Computed values

r2SCAN predicts that a crystalline Nb3ZrN4/a-HfO2 gate stack, interfacial oxygen 2 nm⁻² (remark: a learned potential made the glass) has a work function of the separated electrode of 4.906 eV and a W_sep (unrelaxed) of 4.002 J m-2.

r2SCAN+rVV10 predicts that cubic Ti2C(100)/rock-salt HoAs(100) has an ideal work of separation (W_sep) of 1.81 J m-2, a shortest interatomic distance across the interface of 2.51 Å and a work function of Ti2C minus that of HoAs of -0.21 eV.

r2SCAN+rVV10 gives C49 ZrSi2(010)/tetragonal ZrO2(001) a shortest interatomic distance across the interface of 2.11 Å and an interface dipole potential of -0.28 eV.

r2SCAN+rVV10 predicts that hexagonal K3As(10-10)/orthorhombic SnS(100) has an ideal work of separation (W_sep) of 0.55 J m-2, a shortest interatomic distance across the interface of 2.58 Å and an interface dipole potential of -2.08 eV.

r2SCAN+rVV10 gives a film of Ag(001) on TiO2-terminated SrTiO3(001) (cubic perovskite structure) (remark: this method failed a lab check: a work of adhesion's change between two substrates) a separation work of 0.91 J m-2, an effective work of adhesion min(W_sep, 2γ_metal) of 0.91 J m-2 and an angle of contact of 108 degrees.

r2SCAN gives a W3Al/a-HfO2 gate stack (remark: a learned potential made the glass) a work function of the separated electrode of 4.222 eV and a W_sep (unrelaxed) of 2.461 J m-2.

r2SCAN+rVV10 predicts that orthorhombic SrSn(010)/cubic K2O(111) (remark: this method failed a lab check: work of separation) has an ideal work of separation (W_sep) of 0.43 J m-2.

r2SCAN+rVV10 gives monoclinic CuAl(11-2)/cubic ZrO2(110) (remark: this method failed a lab check: work of separation) an ideal work of separation (W_sep) of 1.56 J m-2.

r2SCAN+rVV10 gives fcc Co(100)/orthorhombic CaSO4(010) a shortest interatomic distance across the interface of 2.17 Å and an interface dipole potential of 0.84 eV.

r2SCAN+rVV10 predicts that cubic NiAl(110)/rhombohedral Ge4As2Te7(0001) (remark: this method failed a lab check: work of separation) has an ideal work of separation (W_sep) of 0.93 J m-2.

r2SCAN+rVV10 predicts that cubic SrPd2(111)/GaSe(0001) (P63/mmc) (remark: this method failed a lab check: work of separation) has an ideal work of separation (W_sep) of 0.87 J m-2.

r2SCAN+rVV10 predicts that tetragonal W5Si3(110)/orthorhombic Li2PdO2(001) (remark: this method failed a lab check: work of separation) has an ideal work of separation (W_sep) of 2.13 J m-2.

r2SCAN predicts that Al substituting for Si at the NiSi(010)/Si(001) interface (at a coverage of 1.69 × 10¹⁴ atoms cm⁻²) (remark: an idealized interface; this method failed its lab check) has a Schottky barrier height for electrons, φ_Bn of 0.52 eV and a Φ_Bp of 0.26 eV.

r2SCAN+rVV10 with dielectric-dependent hybrid r2SCAN band edges predicts that cubic CdS(110) with a cubic InAs(110) overlayer has a VBO (InAs − CdS) of 1.65 eV.

r2SCAN+rVV10 predicts that Fd-3m Ge(110) on P3121 Se(10-10) has an ideal work of separation (W_sep) of 0.96 J m-2, a shortest interatomic distance across the interface of 2.37 Å and an interface dipole potential of -0.33 eV.

r2SCAN+rVV10 with HSE06 band edges predicts that wurtz-stannite Cu2CdSiSe4(110) with an orthorhombic Cu2GeTe3(101) overlayer (remark: this method failed a lab check: a barrier's change between two metals on one substrate) has an E_c − E_F at the interface of 0.75 eV and an E_F − E_v at the interface of 0.82 eV.

r2SCAN+rVV10 with HSE06 band edges predicts that orthorhombic Ca2SnO4(010) with a cubic Li2Se(110) overlayer has a VBO (Li2Se − Ca2SnO4) of 2.12 eV and a CBO (Li2Se − Ca2SnO4) of 1.33 eV.

HSE06 + spin-orbit coupling predicts that Si0.53125Ge0.46875/Si on Si0.75Ge0.25(001) has a CBO (Si − Si0.53125Ge0.46875) of -0.324 eV, a VBO (Si0.53125Ge0.46875 − Si) of 0.365 eV, a calculated bandgap of Si0.53125Ge0.46875 of 0.920 eV and a calculated bandgap of Si of 0.961 eV.

r2SCAN+rVV10 gives a film of Pd(111) on ZnAl2O4(001) (spinel structure) (remark: this method failed a lab check: a work of adhesion's change between two substrates) a separation work of 1.06 J m-2, an effective work of adhesion min(W_sep, 2γ_metal) of 1.06 J m-2 and an angle of contact of 116 degrees.

r2SCAN+rVV10 predicts that cubic ScPt3(100)/hexagonal BeO(10-10) has a shortest interatomic distance across the interface of 2.15 Å and an interface dipole potential of 0.62 eV.

r2SCAN with HSE06 band edges gives crystalline Ni3Pt on amorphous ZrO2 with 7 O/nm² between them (remark: a learned potential made the glass; doubtful) an E_F − E_v at the interface of 2.11 eV.

r2SCAN with HSE06 band edges gives YAs on Si(110) (remark: this method failed its lab check) an E_c − E_F at the interface of 0.45 eV and an E_F − E_v at the interface of 0.67 eV.

r2SCAN gives a crystalline HfNbN2/a-ZrO2 gate stack, interfacial oxygen 7 nm⁻² (remark: a learned potential made the glass) a work function of the separated electrode of 5.812 eV.

r2SCAN predicts that ZrSi on Si(111), with segregated B has an interfacial energy γ of 0.97 J m-2.